hydroxylated monoclinic HfO2 (-111) facet with 2.3 terminal OH and 2.3 μ-OH groups per nm², C atom (in C9H17HfN2O3; bonded to 2 H, N and O) of the adsorbed product of the step O-Hf(C5H5)(NMe2)2* + O3 → O-Hf(C5H5)(NMe2)(NMeCH2-OOOH)* (earlier: HfCp(NMe2)3 binds at O-H and loses NMe2 as HNMe2), 0.76 nm⁻² coverage | PBEsol ΔSCF on r2SCAN+rVV10 geometries (remark: its lab check passed, but had no case like this; the product may have lower forms) | C 1s XPS peak position on a binding-energy scale zeroed at the adsorbate-free surface's vacuum level and calibrated with one measured line: 291.95 eV